Computed values

formula  symmetry  theory  result
Li$_{4}$GeIrO$_{6}$  #5  r²SCAN  net magnetic moment μ 0.00 μB/atom
PdNi$_{2}$Sc$_{5}$  #140  r²SCAN  Ni-site V$_{zz}$ -4.53 ×10²¹ V/m²; Ni quadrupolar asymmetry parameter η$_{Q}$ 0.39; magnitude of the Ni quadrupole coupling constant 17.7 MHz; highest-frequency Ni NQR line 9.10 MHz; Pd-site V$_{zz}$ -1.28 ×10²¹ V/m²; Pd quadrupolar asymmetry parameter η$_{Q}$ 0.00
MgCs$_{2}$H$_{4}$  #139  r²SCAN  Cs-site V$_{zz}$ 2.20 ×10²¹ V/m²; Cs quadrupolar asymmetry parameter η$_{Q}$ 0.00; magnitude of the Cs quadrupole coupling constant 0.183 MHz; highest-frequency Cs NQR line 0.039 MHz; Mg-site V$_{zz}$ -2.16 ×10²¹ V/m²; Mg quadrupolar asymmetry parameter η$_{Q}$ 0.00
SrFeC$_{2}$O$_{6}$  #2  r2SCAN+U  net magnetic moment μ 0.00 μB/atom